compound  space group  functional  mass of Th per volume by the RPA [g/cm³]
NiTh$_{2}$P$_{2}$  #194  derived from the RPA on the volume (on r2SCAN's orbitals)  7.47
Th3TlC  Pm-3m  derived from the RPA on the volume (on r2SCAN's orbitals)  8.66